Computed values

r2SCAN+rVV10 predicts that Co1 Ni1 Se4 (P2/m, No. 10) has an interband ε2 (0.5 eV) of 30, an interband ε2 (0.75 eV) of 27, an interband ε2 (1 eV) of 28, an interband ε2 (1.25 eV) of 30, an interband ε2 (1.5 eV) of 24 and an interband ε2 (2 eV) of 22. DFT-r2SCAN gives Ag2 Ca4 In1 (P63/mmc, No. 194) an interband ε2 (3 eV) of 5.4 and an interband ε2 (5 eV) of 3.4. DFT-r2SCAN gives Ag5 Ga2 Sr1 (Immm, No. 71) an interband ε2 (3 eV) of 4.5 and an interband ε2 (5 eV) of 5.2. DFT-r2SCAN predicts that BaAu2In5 (C2/m) has an interband ε2 (3 eV) of 12 and an interband ε2 (5 eV) of 3.3. DFT-r2SCAN predicts that Hf1 P1 Pd5 (P4/mmm, No. 123) has an interband ε2 (0.5 eV) of 23, an interband ε2 (0.75 eV) of 25, an interband ε2 (1 eV) of 21, an interband ε2 (1.25 eV) of 25, an interband ε2 (1.5 eV) of 29 and an interband ε2 (2 eV) of 27. DFT-r2SCAN predicts that Ca1 S6 Sc4 (Cmcm, No. 63) has an interband ε2 (3 eV) of 3.6 and an interband ε2 (5 eV) of 6.7. DFT-r2SCAN gives Al2 Ga1 Rh1 (Cmcm, No. 63) an interband ε2 (0.5 eV) of 34, an interband ε2 (0.75 eV) of 22, an interband ε2 (1 eV) of 21, an interband ε2 (1.25 eV) of 27, an interband ε2 (1.5 eV) of 27 and an interband ε2 (2 eV) of 22. DFT-r2SCAN gives B6 Ta5 (Cmmm, No. 65) an interband ε2 (0.5 eV) of 72, an interband ε2 (0.75 eV) of 49, an interband ε2 (1 eV) of 35, an interband ε2 (1.25 eV) of 28, an interband ε2 (1.5 eV) of 24 and an interband ε2 (2 eV) of 20. DFT-r2SCAN predicts that Au5Zn4Bi (P4/mmm) has an interband ε2 (0.5 eV) of 131, an interband ε2 (0.75 eV) of 98, an interband ε2 (1 eV) of 63, an interband ε2 (1.25 eV) of 32, an interband ε2 (1.5 eV) of 24 and an interband ε2 (2 eV) of 23. DFT-r2SCAN gives Ir9 Ni1 Ti2 (P4/mmm, No. 123) an interband ε2 (0.5 eV) of 153, an interband ε2 (0.75 eV) of 79, an interband ε2 (1 eV) of 52, an interband ε2 (1.25 eV) of 52, an interband ε2 (1.5 eV) of 42 and an interband ε2 (2 eV) of 34. DFT-r2SCAN gives Ir1 V1 Zr1 (Imma, No. 74) an interband ε2 (0.5 eV) of 60, an interband ε2 (0.75 eV) of 45, an interband ε2 (1 eV) of 37, an interband ε2 (1.25 eV) of 35, an interband ε2 (1.5 eV) of 36 and an interband ε2 (2 eV) of 30. DFT-r2SCAN predicts that Sc5ZrIr4 (P4/mmm) has an interband ε2 (3 eV) of 8.2 and an interband ε2 (5 eV) of 17. DFT-r2SCAN predicts that Cu1 Ga5 Mg4 (I4, No. 79) has an interband ε2 (0.5 eV) of 60, an interband ε2 (0.75 eV) of 55, an interband ε2 (1 eV) of 38, an interband ε2 (1.25 eV) of 38, an interband ε2 (1.5 eV) of 42 and an interband ε2 (2 eV) of 39. DFT-r2SCAN gives Ni8PtSi4B2 (I-42m) an interband ε2 (0.5 eV) of 53, an interband ε2 (0.75 eV) of 27, an interband ε2 (1 eV) of 28, an interband ε2 (1.25 eV) of 30, an interband ε2 (1.5 eV) of 25 and an interband ε2 (2 eV) of 22. DFT-r2SCAN gives Ni6 Sr1 Zn6 (Immm, No. 71) an interband ε2 (0.5 eV) of 84, an interband ε2 (0.75 eV) of 55, an interband ε2 (1 eV) of 42, an interband ε2 (1.25 eV) of 35, an interband ε2 (1.5 eV) of 29 and an interband ε2 (2 eV) of 16. r2SCAN+U predicts that Li2 O13 V6 (C2/m, No. 12) has an interband ε2 (3 eV) of 1.1 and an interband ε2 (5 eV) of 6.1. r2SCAN+rVV10 predicts that Ge1 Hg1 Sb2 (I-42d, No. 122) has an interband ε2 (0.5 eV) of 7.3, an interband ε2 (0.75 eV) of 13, an interband ε2 (1 eV) of 26, an interband ε2 (1.25 eV) of 24, an interband ε2 (1.5 eV) of 19 and an interband ε2 (2 eV) of 12. DFT-r2SCAN gives Ag5 Sr1 Zn7 (Imm2, No. 44) an interband ε2 (3 eV) of 5.2 and an interband ε2 (5 eV) of 4.3. DFT-r2SCAN gives Ga1 Hf1 Ti2 (P4/mmm, No. 123) an interband ε2 (3 eV) of 12 and an interband ε2 (5 eV) of 7.2. DFT-r2SCAN gives Au1 Pd1 Sb4 (P21/c, No. 14) an interband ε2 (3 eV) of 19 and an interband ε2 (5 eV) of 5.5. DFT-r2SCAN predicts that TaRuRhGa (I-4m2) has an interband ε2 (0.5 eV) of 3.8, an interband ε2 (0.75 eV) of 6.7, an interband ε2 (1 eV) of 9.3, an interband ε2 (1.25 eV) of 12, an interband ε2 (1.5 eV) of 13 and an interband ε2 (2 eV) of 20. DFT-r2SCAN predicts that Nb1 Pd4 Ti1 (Pmmm, No. 47) has an interband ε2 (3 eV) of 28 and an interband ε2 (5 eV) of 8.9. DFT-r2SCAN gives Cu1 Li2 Sn1 (F-43m, No. 216) an interband ε2 (3 eV) of 7.2 and an interband ε2 (5 eV) of 6.2. DFT-r2SCAN predicts that Al7 Au1 La2 (P4mm, No. 99) has an interband ε2 (3 eV) of 18 and an interband ε2 (5 eV) of 6.9. DFT-r2SCAN gives Al2 Sc1 Zr1 (Pmmm, No. 47) an interband ε2 (3 eV) of 14 and an interband ε2 (5 eV) of 9.0. DFT-r2SCAN predicts that Fe4CoPtSi2 (P-4m2) has an interband ε2 (0.5 eV) of 20, an interband ε2 (0.75 eV) of 12, an interband ε2 (1 eV) of 15, an interband ε2 (1.25 eV) of 21, an interband ε2 (1.5 eV) of 28 and an interband ε2 (2 eV) of 20. DFT-r2SCAN gives Ag1 Au2 Ba1 Si1 (P4/mmm, No. 123) an interband ε2 (0.5 eV) of 6.3, an interband ε2 (0.75 eV) of 6.7, an interband ε2 (1 eV) of 6.5, an interband ε2 (1.25 eV) of 7.0, an interband ε2 (1.5 eV) of 8.5 and an interband ε2 (2 eV) of 9.9. DFT-r2SCAN gives C2 Nb4 P1 Sb1 (P-6m2, No. 187) an interband ε2 (0.5 eV) of 54, an interband ε2 (0.75 eV) of 38, an interband ε2 (1 eV) of 33, an interband ε2 (1.25 eV) of 40, an interband ε2 (1.5 eV) of 33 and an interband ε2 (2 eV) of 22. DFT-r2SCAN predicts that Ir1 Pt1 Sr2 Zn6 (Fm-3m, No. 225) has an interband ε2 (3 eV) of 13 and an interband ε2 (5 eV) of 7.7. DFT-r2SCAN predicts that Ga1 La1 Zn2 (P63/mmc, No. 194) has an interband ε2 (3 eV) of 15 and an interband ε2 (5 eV) of 7.1. r2SCAN+rVV10 predicts that Nb2IrSe6 (C2/m) has an interband ε2 (3 eV) of 11 and an interband ε2 (5 eV) of 10. DFT-r2SCAN predicts that MgPdAgGa (F-43m) has an interband ε2 (0.5 eV) of 32, an interband ε2 (0.75 eV) of 9.5, an interband ε2 (1 eV) of 3.6, an interband ε2 (1.25 eV) of 2.0, an interband ε2 (1.5 eV) of 1.3 and an interband ε2 (2 eV) of 0.52.